DFT results

Formula, Space group, Theory, Result
Zr4CoSi, "P4/mcc, #124", r2SCAN, mean Bader charge (Zr) 0.84 e; mean Bader charge (Co) -1.71 e; mean Bader charge (Si) -1.64 e
Pd2PtZn, P4/mmm, r2SCAN, mean Bader charge (Pd) -0.10 e; mean Bader charge (Pt) -0.47 e; mean Bader charge (Zn) 0.67 e
CaNiO(AsO4), "P2_12_12_1, #19", r2SCAN+U, mean Bader charge (Ca) 1.65 e; mean Bader charge (Ni) 1.51 e; mean Bader charge (As) 2.80 e; mean Bader charge (O) -1.19 e
Li2CuF5, C2/c, r2SCAN, mean Bader charge (Li) 0.92 e; mean Bader charge (Cu) 1.76 e; mean Bader charge (F) -0.72 e
Sc5In6, "Immm, #71", r2SCAN, mean Bader charge (Sc) 1.34 e; mean Bader charge (In) -1.11 e
Sr2MgSn6, "P-3m1, #164", r2SCAN, mean Bader charge (Sr) 1.38 e; mean Bader charge (Mg) 1.46 e; mean Bader charge (Sn) -0.70 e
Y2OTe2, "C2/m, #12", r2SCAN+rVV10, mean Bader charge (Y) 1.97 e; mean Bader charge (O) -1.45 e; mean Bader charge (Te) -1.24 e
VWRh6, "P-6m2, #187", r2SCAN, mean Bader charge (V) 1.29 e; mean Bader charge (W) 1.11 e; mean Bader charge (Rh) -0.40 e
Rb2Ni2PoO6, "C2/m, #12", r2SCAN+U, mean Bader charge (Rb) 0.86 e; mean Bader charge (Ni) 1.31 e; mean Bader charge (Po) 2.87 e; mean Bader charge (O) -1.20 e
Sc2Hf3Zr, C2/c, r2SCAN, mean Bader charge (Sc) 1.18 e; mean Bader charge (Hf) -0.91 e; mean Bader charge (Zr) 0.36 e
CrPd2, Pnma, r2SCAN, mean Bader charge (Cr) 0.95 e; mean Bader charge (Pd) -0.47 e
Zr5Ru4Al, "P4/mmm, #123", r2SCAN, mean Bader charge (Zr) 1.42 e; mean Bader charge (Ru) -1.56 e; mean Bader charge (Al) -0.84 e
Cu2Mo3Se4, "P-1, #2", r2SCAN, mean Bader charge (Cu) 0.22 e; mean Bader charge (Mo) 0.79 e; mean Bader charge (Se) -0.70 e
ordered Pd3Sn0.75Si0.25, "P4/mmm, #123", r2SCAN, mean Bader charge (Pd) -0.27 e; mean Bader charge (Sn) 0.87 e; mean Bader charge (Si) 0.61 e
Hf4Ta2C3As3, "C2/c, #15", r2SCAN, mean Bader charge (Hf) 1.84 e; mean Bader charge (Ta) 1.61 e; mean Bader charge (C) -2.14 e; mean Bader charge (As) -1.38 e
Mg5PtAu6, "Immm, #71", r2SCAN, mean Bader charge (Mg) 1.63 e; mean Bader charge (Pt) -0.70 e; mean Bader charge (Au) -1.24 e